DFT results

crystal & case & functional & remark & reaction energy for separately adsorbed reactants and products [eV] \\
\hline
Si₂H₆* → 2 SiH₃* on Br-precovered Mo(110) (3.6 Br/nm²) & 1.12 nm² cell & rev-vdW-DF2 & not checked against measurements; it may split as it lands; an adsorbed state may be short-lived & -2.21 \\
the reaction cyclo[C(CC)CHCHC(CO)CHCH]* → cyclo[C(CC)CHCHCCHCH]* + CO* on Ru(10-11) & - & r2SCAN+rVV10//rev-vdW-DF2 & not checked against measurements & 0.09 \\